DFT results

- Ba$_4$SbTe$_2$Br(100) slab (space group I4/mmm), film 3.4 angstroms in thickness: GW (G₀W₀@r2SCAN) theoretical minimum direct energy gap 2.790 eV
- Bi$_2$Sb$_4$SeTe$_8$ (space group C2/m): DFT (LDA) (remark: doubtful: the gap is so narrow that the bands may be crossed or inverted) theoretical band gap E$_g$ 0.10 eV
- tetragonal SrHfO$_3$ (space group I4/mcm), titanium substituting for hafnium (TiHf), 1 out of 6: CAM-B3LYP theoretical maximum gap around the Fermi energy 7.684 eV, theoretical ε(lowest unoccupied) − ε(highest occupied) 7.684 eV; vs experiment: undoped SrHfO3 (cubic perovskite, Pm-3m): band gap 6.1 eV
- Cs$_4$Pb$_3$GeSb$_4$ (space group Cm): DFT-HSE06 E$_f$ -0.33 eV per atom
- Sb$_4$S$_2$SeTe$_3$ (space group Cm), 2D form, layer count 1: rVV10 reciprocal of the direction-averaged inverse hole effective mass 0.654 m_e
- CaMn$_4$Al$_8$ (space group Immm), neutral aluminum vacancy defect (VAl) (12-fold site), 26-atom supercell: PBEsol+DMFT largest long-lived d-shell local moment in the paramagnetic state 2.070 μB, largest unscreened (instantaneous) d-shell local moment 2.707 μB
- Ba$_2$SrFeSn$_2$O$_9$ (space group P3m1): DFT-HSE06 volume 13.2 Å^3/atom
- Cu$_4$Hg$_2$Ge$_2$Te$_3$S$_5$ (space group Pm): PET-OMAD-S+D3(BJ) (machine-learned potential) volume 21.7 Å^3/atom
- CdInAsS(11$\bar{2}$0) slab (space group R3m), film 10.6 angstroms in thickness: EV93 EA 3.61 eV
- Hf$_4$Co$_7$Ge$_6$ (space group Im$\bar{3}$m): r2SCAN+SOC density of states within about 0.4 eV of the Fermi energy 0.484 states/eV per atom
- 2H delafossite YCuO$_2$, phosphorus substituting for copper (PCu), 1 out of 8: DFT (LDA) net spin magnetic moment per cell 2 μB, largest local magnetic moment (spin contribution) 1.198 μB
- Ag5Pb2O6 (space group P-31m), As substituting for Pb, 16.7% As: DFT (LDA) density of states within about 0.4 eV of the Fermi energy 0.140 states/eV per atom
- Rh7In3 (space group C2/m), (100) surface, 13.7 Å film: DFT-HSE06 (remark: doubtful: it includes the strain energy of another functional's geometry) surface energy σ 1.64 J m⁻²
- LiBaInCl6 (space group P312), (11-20) surface, 6.6 Å film: HISS theoretical band gap E$_g$ 5.35 eV
- Ti$_4$Fe$_5$Al(110) slab (space group P4/mmm), film 4.1 angstroms in thickness: DFT-PBEsol (remark: doubtful) density of states within about 0.2 eV of the Fermi energy 1.309 states/eV per atom, near-E$_F$ spin polarization -48.77 %, largest local magnetic moment (spin contribution) 1.670 μB
- TaFe$_2$Pt(100) slab (space group I$\bar{4}$m2), film 3.7 angstroms in thickness: optB88-vdW magnetic moment 0.96 Bohr magnetons per atom
- Sc$_3$InAl$_2$N$_6$ (space group Pmmm), neutral scandium antisite on the indium site (ScIn), 48-atom supercell: DFT-PBEsol mean outward relaxation of the nearest neighbours around the defect -0.058 Å, greatest distance moved by any host atom 0.060 Å
- Ba$_2$AuP, (110)-oriented slab, thickness ≈ 8 Å, indices referred to the ordered cell, Sb substituted for the outermost P: PBEsol+D3 (remark: doubtful: the gap is so narrow that the bands may be crossed or inverted) theoretical minimum direct energy gap 0.142 eV
- Sr3SiCl2 (space group C2/m), S substituting for Cl, 1 in 10: DFT-HSE06 theoretical maximum gap around the Fermi energy 0.282 eV, theoretical ε(lowest unoccupied) − ε(highest occupied) 0.000 eV
- TiVFeCo (space group F-43m), (110) surface, 4.1 Å film: DFT-r2SCAN (remark: doubtful) average nearest-neighbor distance 2.388 Å, geometric slab thickness excluding atomic radii 2.368 Å, minimum nearest-neighbour distance 2.380 Å
- YIrZn (space group Cmcm), neutral Zn-on-Ir antisite, 36-atom cell, from the pure elements: PET-MAD-S 1.6 (machine-learned potential) ΔE$_f$ 1.04 eV
- PdZrMoSe$_6$ (space group Cm), neutral selenium vacancy defect (VSe) (site 4 of 6), 27-atom supercell: rVV10 density of states within about 0.4 eV of the Fermi energy 0.370 states/eV per atom
- V$_2$O$_5$ (space group P2$_1$/c): N12 electron band mass 0.96 m_e
- Cr$_6$CoRu (space group Pm$\bar{3}$): r2SCAN-L (remark: doubtful: it includes the strain energy of another functional's geometry) mixing enthalpy with respect to Pm$\bar{3}$n Cr$_3$Ru and Pm$\bar{3}$n Cr$_3$Co 19.22 meV atom⁻¹